TaPtSi2 (Pmn21) was studied in AM05, where its density of states within about 0.2 eV of the Fermi energy equals 0.645 states/eV per atom.
Ti$_{4}$Cr$_{2}$CN (P$\bar{3}$m1) was studied in optB88-vdW, where its density of states within about 0.2 eV of the Fermi energy equals 0.631 states/eV per atom, its electron spin polarization in an energy window around E$_{F}$ equals 2.25 % and its maximum site-projected spin moment equals 2.259 Bohr magnetons.
Within DFT-PBE, PdIr (R-3m) is found to have a density of states within about 0.2 eV of the Fermi energy of 1.289 states/eV per atom and an average electron speed at the Fermi level of 3.883 10⁵ m/s.
Within DFT-PBE, silver (I4/mmm) is found to have a density of states within about 0.2 eV of the Fermi energy of 0.281 states/eV per atom, an average electron speed at the Fermi level of 13.90 10⁵ m/s and a ΔE vs. FCC of 25.64 meV per atom.
Mg$_{3}$Mn (Pm$\bar{3}$m) was studied in DFT-PBEsol, where its density of states within about 0.2 eV of the Fermi energy equals 0.742 states/eV per atom, its average electron speed at the Fermi level equals 4.651 10⁵ m/s, its electron spin polarization in an energy window around E$_{F}$ equals -51.87 % and its maximum site-projected spin moment equals 3.568 Bohr magnetons.
AgAl (P$\bar{6}$m2) was studied in DFT (r2SCAN), where its density of states within about 0.2 eV of the Fermi energy equals 0.217 states/eV per atom and its average electron speed at the Fermi level equals 10.54 10⁵ m/s.
Within DFT (r2SCAN), ZrTaSi$_{2}$ (Pmmm) is found to have a density of states within about 0.2 eV of the Fermi energy of 0.487 states/eV per atom.
Within r2SCAN+rVV10, Ge2InSbTe5 (R3m) (on the lattice of Ge2BiSbTe5) (remark: doubtful) is found to have a density of states within about 0.2 eV of the Fermi energy of 0.207 states/eV per atom.
MnP-type platinum monogermanide (-0.8% biaxial strain in the (001) plane) was studied in DFT (LDA), where its density of states within about 0.2 eV of the Fermi energy equals 0.265 states/eV per atom.
Within DFT-PBE, molybdenum (at 10 GPa) is found to have a density of states within about 0.2 eV of the Fermi energy of 0.625 states/eV per atom and an average electron speed at the Fermi level of 8.041 10⁵ m/s.
Within DFT-PBEsol, ordered Zr$_{0.5}$Ti$_{0.5}$N (R$\bar{3}$m) (-0.8% biaxial strain in the (0001) plane) is found to have a density of states within about 0.2 eV of the Fermi energy of 0.379 states/eV per atom, an E$_{strain}$ of 2.008 meV per atom and an average of the two in-plane principal stresses (tension taken as positive) of -3.710 GPa.
Within DFT-PBEsol, Sr$_{2}$ZrMnO$_{6}$ (P4/mmm) (remark: doubtful) is found to have a density of states within about 0.2 eV of the Fermi energy of 0.159 states/eV per atom and an electron spin polarization in an energy window around E$_{F}$ of 90.42 %.
ZrTa (Cmmm) was studied in DFT (r2SCAN), where its density of states within about 0.2 eV of the Fermi energy equals 1.598 states/eV per atom, its average electron speed at the Fermi level equals 4.255 10⁵ m/s, its polycrystalline shear modulus in the Voigt-Reuss-Hill approximation equals 32.57 GPa, its VRH Young's modulus equals 90.50 GPa, its ν$_{H}$ equals 0.389 and its aggregate compressional wave velocity V$_{P}$ equals 3.998 km s⁻¹.
Within r2SCAN+rVV10, MnP-type palladium monogermanide (-1.5% uniaxial strain along [001]) (remark: doubtful: the k-mesh, or the interpolation on it, may be too coarse) is found to have a density of states within about 0.2 eV of the Fermi energy of 0.229 states/eV per atom.
Within PBE+D2, RuCu$_{2}$Al$_{6}$ (I4/mmm) (+3% biaxial strain in the (001) plane) is found to have a density of states within about 0.2 eV of the Fermi energy of 0.439 states/eV per atom.
1T-NbSe2 (P-3m1) (-1% biaxial strain in the (0001) plane) was studied in GFN1-xTB (tight binding), where its density of states within about 0.2 eV of the Fermi energy equals 1.181 states/eV per atom, its average electron speed at the Fermi level equals 2.181 10⁵ m/s, its E$_{strain}$ equals 0.767 meV per atom and its average of the two in-plane principal stresses (tension taken as positive) equals -0.913 GPa.
Within LDA (VWN), ordered Zr$_{0.5}$Ti$_{0.5}$Si (Pmmm) (at 16 GPa) is found to have a density of states within about 0.2 eV of the Fermi energy of 0.484 states/eV per atom and an average electron speed at the Fermi level of 5.242 10⁵ m/s.
MnCoP (P-62m) was studied in DFT-PBE, where its density of states within about 0.2 eV of the Fermi energy equals 0.534 states/eV per atom, its electron spin polarization in an energy window around E$_{F}$ equals -51.10 % and its maximum site-projected spin moment equals 2.691 Bohr magnetons.
Nb$_{3}$Cr$_{2}$N$_{5}$ (C2/m) (+3.6% biaxial strain in the (100) plane) was studied in DFT-PBE, where its density of states within about 0.2 eV of the Fermi energy equals 0.520 states/eV per atom, its electron spin polarization in an energy window around E$_{F}$ equals 18.15 %, its maximum site-projected spin moment equals 2.235 Bohr magnetons, its E$_{strain}$ equals 36.34 meV per atom and its average of the two in-plane principal stresses (tension taken as positive) equals 14.94 GPa.
A sheet of TiSeTe was studied in DFT (LDA), where its density of states within about 0.2 eV of the Fermi energy equals 0.454 states/eV per atom.
Within rev-vdW-DF2, PdAuSn$_{6}$Bi$_{2}$ (P2) (+2.4% biaxial strain in the (100) plane) (remark: doubtful) is found to have a density of states within about 0.2 eV of the Fermi energy of 0.381 states/eV per atom.
Within DFT (r2SCAN), Ru$_{6}$Ge$_{2}$Si (P$\bar{6}$) (+0.5% biaxial strain in the (0001) plane) is found to have a density of states within about 0.2 eV of the Fermi energy of 0.717 states/eV per atom.
Within rSCAN, ZrWSn$_{2}$S$_{4}$ (P$\bar{6}$m2) (+2.25% biaxial strain in the (0001) plane) is found to have a density of states within about 0.2 eV of the Fermi energy of 0.379 states/eV per atom.
Within DFT-PBEsol, ordered Ta$_{0.75}$Nb$_{0.25}$C (C2/m) is found to have a density of states within about 0.2 eV of the Fermi energy of 0.341 states/eV per atom.